{"compound": "oxidation of the germanium model compound Ge(GeH3)(OH)F–GeH3 at its Ge–Ge bond with AcOOH in water", "system": "explicit solvation by 3 extra waters, 1 molar etchant, oxidation in more than one elementary step", "method": "LC-ωPBE-D3(BJ)/SMD//B3LYP-D4", "remark": "this method missed its lab check; B3LYP-D4 and ωB97M-V disagree, so the saddle may be misplaced; ωB97M-V's barriers for Ge and SiGe are far above those from measured etch rates", "Gibbs energy barrier at 25 °C (largest rise from the reactants or any minimum reached first) [kJ/mol]": 127.2, "log10 of the Eyring rate per bond in s⁻¹ (25 °C, 1 mol/L of etchant)": -9.5}
{"compound": "R3m InGaZnO4 with 11.1% of the Ga atoms replaced by Re (1.4×10²¹ cm⁻³)", "system": "host crystal with unmixed Ga and Zn layers at its undoped r2SCAN lattice constants, regularly spaced neutral dopants on sites with mirror symmetry only, without spin-orbit effects", "method": "HSE06 on r²SCAN geometries", "remark": "not checked against measurements; another form is close in energy, and other methods may prefer it", "theoretical mean energy of the second-lowest majority-spin Re d level in the gap (above the valence band edge) [eV]": 1.79, "theoretical bottom of the second-lowest majority-spin Re d level in the gap (above the valence band edge) [eV]": 1.70, "theoretical top of the second-lowest majority-spin Re d level in the gap (above the valence band edge) [eV]": 1.87, "filling of the second-lowest majority-spin Re d level in the gap [%]": 100, "share on Re of the second-lowest majority-spin Re d level in the gap [%]": 65}
{"compound": "HfO2", "space_group": "Pca21", "system": "N on O's site next to Sc on Hf's site, charge +1, spin 1/2, on the O site with 3 Hf at a mean 2.10 Å, about C1 symmetry, nucleus: Hf with 7 O at 2.09 to 2.29 Å, 3.08 Å from the atom with the most spin", "method": "r²SCAN on HSE06 geometries", "remark": "the electron may be partly the host's own", "net spin on the atom (in its Voronoi cell) [electrons]": 0.009}
{"compound": "reaction H2O + Al(OH)2(AsH2)(H2O) → AsH3 + Al(OH)3(H2O) in aqueous solution", "system": "un-ionized molecules at 1 M in pure water, without explicit solvation", "method": "DLPNO-CCSD(T)/CBS//B3LYP-D4 plus ωB97M-V/SMD solvation", "remark": "checked against only a few measurements", "Gibbs energy of reaction at 25 °C [kJ/mol]": -84.4}
{"compound": "the reaction AlH(CH3)2* → Al(CH3)2* + H* on Al-terminated γ-TiAl(110) precovered with 17.5 F per nm²", "system": "1.37 nm² cell", "method": "rev-vdW-DF2", "remark": "this method missed its lab check on clean surfaces' barriers; the surface itself rearranges; an adsorbed state may be short-lived; it may split as it lands; the layer has a lower arrangement that the search missed; the barrier may be too high, as the path starts above the reactants' lowest state; the layer rearranges into a higher form than its reference, and a lower one may exist; the search may have missed a lower arrangement of the layer; may include a further rebuilding of the surface", "activation barrier from the adsorbed reactant [eV]": 1.10}
{"compound": "amorphous form of Ga2O3", "system": "O atom (bonded to 3 Ga; 3.95 Å from the defect) at interstitial H (charge +1; as a hydroxyl; nearest metals Ga at 2.4 Å, Ga at 2.5 Å, Ga at 3.0 Å, Ga at 3.1 Å and Ga at 3.2 Å)", "method": "r²SCAN", "remark": "such values missed their lab check; a learned potential made the glass", "quadrupole coupling C_Q of ¹⁷O [MHz]": 7.07, "field-gradient asymmetry η": 0.56}
{"compound": "α-cristobalite SiO2(101) surface with a single-silanol density of 4.9 nm⁻²", "system": "reaction O-Mn(iPr-amd)* + N2H4 → O-Mn(NHNH2)* + HiPr-amd (co-reactant's ligand exchange; following O-H* + Mn(iPr-amd)2 → O-Mn(iPr-amd)* + HiPr-amd; the grafted Mn is bonded to one O and one OH of the surface; iPr-amd = N,N'-diisopropylacetamidinato), cell cross-section 1.63 nm² parallel to the surface", "method": "transition-state theory on ωB97M-V//r²SCAN+rVV10", "remark": "r2SCAN+rVV10 missed its lab check on barriers; a barrierless path may exist; a lower path may exist; the products lie above the transition state", "log10 of the rate of crossing the barrier in s⁻¹ (from the gas at 1 Torr, per free site, 200 °C)": 3.6, "log10 of the rate of crossing the barrier in s⁻¹ (from the gas at 1 Torr, per free site, 300 °C)": 3.1, "log10 of the rate of crossing the barrier in s⁻¹ (from the gas at 1 Torr, per free site, 400 °C)": 2.8, "log10 of the rate constant of crossing the barrier in s⁻¹ (from the adsorbed state, 100 °C)": 2.5, "log10 of the rate constant of crossing the barrier in s⁻¹ (from the adsorbed state, 200 °C)": 4.7, "log10 of the rate constant of crossing the barrier in s⁻¹ (from the adsorbed state, 300 °C)": 6.1}
{"compound": "ScAl7N8 (scandium aluminum nitride)", "space_group": "Cm", "system": "Ir_Sc center, ordered alloy", "method": "DD-RSH-CAM", "remark": "spin-orbit coupling matters here, and is left out; less sure for a partly filled d or f shell; a charge may not be stable", "transition level above valence band (-2/-3) [eV]": 5.76, "transition level below conduction band (-2/-3) [eV]": 0.24, "transition level above valence band (-3/-4) [eV]": 5.91, "transition level below conduction band (-3/-4) [eV]": 0.09}
{"compound": "β-silicon nitride", "space_group": "P63/m", "system": "Cd_Si center, charge 0, spin 1, about Cs symmetry, nucleus: N with 2 Si at 1.73 Å and 1 Cd at 2.10 Å, with the most spin", "method": "r²SCAN on HSE06 geometries", "quadrupole coupling eQVzz/h of ¹⁴N [MHz]": 4.17, "net spin on the atom (in its Voronoi cell) [electrons]": 0.685}
{"compound": "AbA/CaC/AbA-stacked 3-layer WSe2", "system": "sites labeled bottom to top, uppercase for anions and lowercase for cations", "method": "optB86b-vdW", "remark": "not checked against measurements; sensitive to the choice of valence shells", "interlayer binding energy (per interface) [meV/Å²]": 24.73}
{"compound": "Sn substituting for Ru in amorphous Ru80P20", "system": "site average", "method": "PBEsol on r²SCAN geometries", "remark": "not checked against measurements; a learned potential made the glass; some hops end in hardly any well; only 2 sites gave a value; sites were chosen for an easy hop of the host's atom", "barrier to hop into a neighbouring Ru vacancy [eV]": 0.47}
{"compound": "O-vacancy defect near the interface between Al2SiO5 and GaN(0001)", "system": "1.1 Å into the amorphous Al2SiO5 from interface 2, the N face, (000-1), of GaN against Al2SiO5, at a site bonded to 2 Al + 1 Si, Fermi level at the VBM of GaN, against O2 molecules", "method": "HISS", "remark": "one site in one model; not checked against measurements", "formation energy (charge +1) [eV]": 3.78, "formation energy (charge 0) [eV]": 5.97}
{"compound": "outward N diffusion at stepped Rh(211)", "system": "initial state: most stable site 2.15–4.3 Å deep, final state: most stable subsurface site down to 2.15 Å, moving atom: the most weakly adsorbed of 7 N per cell (9.9 nm⁻²), others remain adsorbed", "method": "BEEF-vdW on rescaled rev-vdW-DF2 geometries", "remark": "not checked against measurements; metastable, as a structure with another adatom moved lies lower; a whole plane shifted sideways, so it may depend on the slab's size", "overall barrier (without zero-point energy) [eV]": 0.86}
{"compound": "Ti diffusion along the coincidence interface of Ru(0001) with two sheets of graphene", "system": "matched at 13:16 surface cells, rotated by 13.9°, graphene strained by -1% and -1%", "method": "RPBE+D4", "remark": "the same calculation in r2SCAN missed its lab check; an idealized interface; its electronic state is unsure; its dispersion energy is unsure", "activation energy including any defect formation (along [2-1-10]) [eV]": 3.21, "activation energy including any defect formation (along [01-10]) [eV]": 3.21, "activation energy in the easiest direction minus the bulk's [eV]": -2.22, "activation energy in the easiest direction minus the bulk's, plus the segregation energy [eV]": -2.86}
{"compound": "corundum (alumina)", "system": "(Hf_Al–Zn_Al) defect complex, charge +1, spin 1/2, about C1 symmetry, nucleus: O with 4 Al at 1.86 to 1.99 Å, 2.4 Å from the atom with the most spin", "method": "HSE06", "remark": "HSE06, which gave the structure, may spread the hole too far", "net p spin on the atom (in its PAW sphere) [electrons]": 0.077}
{"compound": "aluminum nitride", "system": "(Ca_Al–Y_Al) defect complex, charge +1, spin 1, about Cs symmetry, nucleus: N with 4 Al at 1.86 to 1.90 Å, 2.79 Å from the atom with the most spin, mean of 2 alike", "method": "PBEsol on HSE06 geometries", "isotropic ¹⁴N hyperfine coupling a [MHz]": 1.02, "axial ¹⁴N hyperfine coupling b (A∥ = a + 2b) [MHz]": 1.71, "net spin on the atom (in its Voronoi cell) [electrons]": 0.065}